Calculated properties

Task: estimate the result of a mean-field microkinetic model on rev-vdW-DF2 (worse than guessing on published processes) for thermal atomic layer deposition of Al₃Ti from sequential pulses of TiF₄ and AlH₃(N(CH₃)₃) on the Al-terminated Al₃Ti(110) surface (doses: 10 Pa for 2 s then 100 Pa for 10 s, with 5 s purges) (remark: this model missed its lab check; some by-products' volatility is assumed; saturation is unsure, as dense layers rebuild the surface; the cycles deposit an excess of the co-reactant's metal, with solid AlF3 favoured; the co-reactant alone keeps depositing its own metal).
Answer: net Al atom uptake per ALD cycle at 100 °C 380000 atoms/nm² and net Ti atom uptake per ALD cycle at 100 °C 0.0096 atoms/nm²

Q: What does a mean-field microkinetic model on optB88-vdW//rev-vdW-DF2 (worse than guessing on published processes) give for thermal ALD of CuAl2 on Al/Cu-terminated θ-CuAl2(101) from Cu(hfac)(vtms), then Al(CH3)3 (doses: 10 Pa for 2 s then 100 Pa for 10 s, with 5 s purges, hfac: hexafluoroacetylacetonate, vtms: vinyltrimethylsilane, SiC5H12) (remark: this model missed its lab check; the precursor already loosens a ligand as it lands; the model has no sink for the precursor's carbon, so any that stays limits growth; saturation is unsure, as dense layers rebuild the surface; no growth of CuAl2, with solid C favoured; that may be false, as this functional puts deposition too far uphill)?
A: The net Al atom uptake per ALD cycle at 200 °C is 0.00 atoms/nm² and the net Cu atom uptake per ALD cycle at 200 °C is 0.00 atoms/nm².

Q: What does a mean-field microkinetic model on RPBE//rev-vdW-DF2 (worse than guessing on published processes) give for thermal ALD of NiAl on Al-terminated NiAl(100) from Ni(dmap)2, then Al(CH3)3, then H2 (doses: 10 Pa for 2 s then 100 Pa for 10 s then 100 Pa for 10 s, with 5 s purges, dmap: 1-dimethylamino-2-propoxide) (remark: this model missed its lab check; growth from the precursor alone may be false; the precursor already loosens a ligand as it lands; the model has no sink for the precursor's carbon, so any that stays limits growth; saturation is unsure, as dense layers rebuild the surface; unlimited, CVD-like growth from an endless supply of gas, off the film's composition, with solid C favoured; the precursor alone deposits more if its residues can form a compound)?
A: The net Al atom uptake per ALD cycle at 300 °C is 23 atoms/nm², the net Ni atom uptake per ALD cycle at 300 °C is 270 atoms/nm², the net Al atom uptake per ALD cycle at 400 °C is 380 atoms/nm² and the net Ni atom uptake per ALD cycle at 400 °C is 43000 atoms/nm².

Q: What does a mean-field microkinetic model on optB88-vdW//rev-vdW-DF2 (worse than guessing on published processes) give for thermal ALD of ZrAl3 on Al-terminated D023-ZrAl3(110) from Zr(N(CH3)2)4, then Al(CH3)3, then H2 (doses: 10 Pa for 2 s then 100 Pa for 10 s then 100 Pa for 10 s, with 5 s purges) (remark: this model missed its lab check; growth from the precursor alone may be false; the model has no sink for the precursor's carbon, so any that stays limits growth; saturation is unsure, as dense layers rebuild the surface; growth, with solid ZrC favoured; the amount may depend on the film's assumed reach; the co-reactant alone keeps depositing its own metal; the precursor alone deposits more if its residues can form a compound)?
A: The net Al atom uptake per ALD cycle at 400 °C is 34 atoms/nm² and the net Zr atom uptake per ALD cycle at 400 °C is 11 atoms/nm².

Task: estimate the result of a mean-field microkinetic model on optB88-vdW//rev-vdW-DF2 (worse than guessing on published processes) for CoAl grown by thermal ALD on Al/Co-terminated CoAl(110) with a Co(TMEDA)Cl₂ → AlCl₃ → H₂ cycle (doses: 10 Pa for 2 s then 100 Pa for 10 s then 100 Pa for 10 s, with 5 s purges, tmeda: tetramethylethylenediamine) (remark: this model missed its lab check; the model has no sink for the precursor's carbon, so any that stays limits growth; self-limited growth, off the film's composition).
Answer: net Al atom uptake per ALD cycle at 300 °C 0.00 atoms/nm², net Co atom uptake per ALD cycle at 300 °C 0.34 atoms/nm², net Al atom uptake per ALD cycle at 400 °C 0.00 atoms/nm² and net Co atom uptake per ALD cycle at 400 °C 1.5 atoms/nm²

Task: estimate the result of a mean-field microkinetic model on r²SCAN+rVV10//rev-vdW-DF2 (worse than guessing on published processes) for thermal ALD of RhAl on Al/Rh-terminated RhAl(110) from [RhCl(PF3)2]2, then AlI3, then H2 (doses: 10 Pa for 2 s then 100 Pa for 10 s then 100 Pa for 10 s, with 5 s purges) (remark: this model missed its lab check; growth from the precursor alone may be false; self-limited growth; not yet steady).
Answer: net Al atom uptake per ALD cycle at 300 °C 4.4 atoms/nm² and net Rh atom uptake per ALD cycle at 300 °C 4.4 atoms/nm²

Task: estimate the result of a mean-field microkinetic model on rev-vdW-DF2 (worse than guessing on published processes) for thermal ALD of Al₃Ta on Al-terminated Al₃Ta(110) using TaBr₅, Al(CH₃)₂Cl and H₂ in sequence (doses: 10 Pa for 2 s then 100 Pa for 10 s then 100 Pa for 10 s, with 5 s purges) (remark: this model missed its lab check; saturation is unsure, as dense layers rebuild the surface; by-products leave only because the model's crowding weakens their binding; self-limited growth, with solid C favoured; the amount may depend on the film's assumed reach).
Answer: net Al atom uptake per ALD cycle at 400 °C 19 atoms/nm² and net Ta atom uptake per ALD cycle at 400 °C 6.3 atoms/nm²

Task: estimate the result of a mean-field microkinetic model on optB88-vdW//rev-vdW-DF2 (worse than guessing on published processes) for thermal ALD of Ni2Al3 on Al-terminated Ni2Al3(10-11) from NiCp2, then Al(CH3CH(CH2)CH3)3 (doses: 10 Pa for 2 s then 100 Pa for 10 s, with 5 s purges) (remark: this model missed its lab check; the model has no sink for the precursor's carbon, so any that stays limits growth; the cycles deposit an excess of the co-reactant's metal, off the film's composition, with solid Al4C3 favoured; the co-reactant alone keeps depositing its own metal; not yet steady).
Answer: net Al atom uptake per ALD cycle at 200 °C 6800 atoms/nm² and net Ni atom uptake per ALD cycle at 200 °C 0.35 atoms/nm²